Calculated properties

amorphous In-Ga-Zn-O (In:Ga:Zn = 4:1:1), Ga atom (bonded to 5 O; 3.73 Å from the defect) at interstitial H (charge -1; as a hydroxyl; nearest metals Zn at 2.4 Å, In at 2.7 Å, In at 3.1 Å, Ga at 3.1 Å and Ga at 3.2 Å) | HSE06 on r2SCAN geometries (remark: such values missed their lab check; a learned potential made the glass; it may ionize in a larger cell; metals trap two of the electrons, and in HSE06 such forms are almost never as stable as charge +1; includes a lasting rearrangement of the glass) | nuclear quadrupole coupling constant C_Q of ⁷¹Ga: -18.6 MHz
amorphous In-Ga oxide (In:Ga = 1:2), Ga atom (bonded to 5 O at 1.85 to 2.06 Å) (the lower in coupling of 2 such), defect-free, quenched sample 5 | LAK on r2SCAN geometries (remark: such values missed their lab check; a learned potential made the glass) | nuclear quadrupole coupling constant C_Q of ⁷¹Ga: -21.4 MHz
amorphous In-Ga-Zn oxide (In:Ga:Zn = 3:2:1), Ga atom (bonded to 4 O at 1.82 to 1.88 Å), defect-free, quenched sample 6 | LAK on r2SCAN geometries (remark: such values missed their lab check; a learned potential made the glass; the sign means little, as η is near 1) | nuclear quadrupole coupling constant C_Q of ⁷¹Ga: 15.0 MHz
indium gallium oxide (amorphous, 1 In per 5 Ga), Ga atom (bonded to 5 O; 3.94 Å from the defect) at an O vacancy holding two H (charge 0; as two H on metals; the missing O was bonded to 3 Ga; nearest metals Ga at 1.9 Å, Ga at 2.0 Å, Ga at 2.1 Å, Ga at 3.7 Å and Ga at 3.9 Å) | LAK on r2SCAN geometries (remark: such values missed their lab check; a learned potential made the glass) | nuclear quadrupole coupling constant C_Q of ⁷¹Ga: -14.6 MHz
indium gallium oxide (amorphous, 1 In per 1 Ga), Ga atom (bonded to 4 O; 3.67 Å from the defect) at interstitial H (charge +1; as a hydroxyl; nearest metals Ga at 2.3 Å, Ga at 2.5 Å, In at 2.7 Å, In at 2.8 Å and Ga at 3.3 Å) | HSE06 on r2SCAN geometries (remark: such values missed their lab check; a learned potential made the glass; includes a lasting rearrangement of the glass) | nuclear quadrupole coupling constant C_Q of ⁷¹Ga: 21.7 MHz
gallium zinc oxide (amorphous, 1 Ga per 1 Zn), Ga atom (with a share of the trapped electrons; neighbours O at 1.87, 1.93 and 2.02 Å; nearest metal Zn at 2.50 Å; 1.72 Å from the defect) at an O vacancy holding one H (charge -1; as H on metal; the missing O was bonded to 2 Ga and 1 Zn; nearest metals Zn at 1.7 Å, Ga at 1.7 Å, Ga at 2.1 Å, Zn at 3.4 Å and Ga at 3.5 Å) | HSE06 on r2SCAN geometries (remark: such values missed their lab check; a learned potential made the glass; metals trap two of the electrons) | nuclear quadrupole coupling constant C_Q of ⁷¹Ga: -36.4 MHz | electric-field-gradient (EFG) asymmetry η: 0.54
gallium zinc oxide (amorphous, 5 Ga per 1 Zn), Ga atom (bonded to 4 O; to 5 O without the defect; 2.39 Å from the defect) at an O vacancy (charge 0; the missing O was bonded to 3 Ga; nearest metals Ga at 1.5 Å, Ga at 1.7 Å, Ga at 2.4 Å, Ga at 3.1 Å and Ga at 3.4 Å) | r²SCAN (remark: such values missed their lab check; a learned potential made the glass) | nuclear quadrupole coupling constant C_Q of ⁷¹Ga: -25.7 MHz | electric-field-gradient (EFG) asymmetry η: 0.85
amorphous In-Ga-Zn oxide (In:Ga:Zn = 1:4:1), Ga atom (bonded to 4 O at 1.81 to 1.92 Å), defect-free, quenched sample 6 | r2SCAN with semicore states (remark: such values missed their lab check; a learned potential made the glass; the sign means little, as η is near 1) | nuclear quadrupole coupling constant C_Q of ⁷¹Ga: -18.9 MHz